First-principles data

With PBEsol, we obtain for GePbCSn (P-4m2) a bulk modulus of 67 GPa.
With PBEsol, we obtain for Ba2CuAu (R3m) a bulk modulus of 19 GPa.
Calculations on ZrZnAg (P4/nmm) with MACE-MPA-0 (machine-learned potential) yield a bulk modulus of 86 GPa.
With PET-OMat-S (machine-learned potential), we obtain for Sr3CaAu4P4 (C2/m) a bulk modulus of 65 GPa.